Computed values

* AlF3, recoiling F atom, α-AlF3 structure, bonded to 2 Al, 176-atom cell at 0 K, kicked about 3° off [-1010], 78° from pointing at a bonded neighbour, on a line that passes 0.2 Å from the F atom 3.4 Å ahead, one trajectory after a recoil of 20.6 eV: RPBE on r2SCAN geometries (remark: not checked against measurements) potential energy over the perfect crystal's (at the trajectory's highest frame) 14.01 eV
* BN, recoiling N atom, hexagonal BN structure, bonded to 3 B, 192-atom cell at 0 K, at r2SCAN+rVV10's lattice, kicked along [1 -0.55 -0.45 -0.43], 45° from pointing at a bonded neighbour, on a line that passes 0.6 Å from the N atom 5.0 Å ahead, one trajectory after a recoil of 24.8 eV: r2SCAN molecular dynamics potential energy over the perfect crystal's (at 2.43 fs) 3.62 eV, potential energy over the perfect crystal's (at 3.67 fs) 6.30 eV, potential energy over the perfect crystal's (at 5.65 fs) 7.99 eV, potential energy over the perfect crystal's (at 7.88 fs) 9.89 eV, potential energy over the perfect crystal's (at 12.05 fs) 13.94 eV, potential energy over the perfect crystal's (at 17.11 fs) 16.31 eV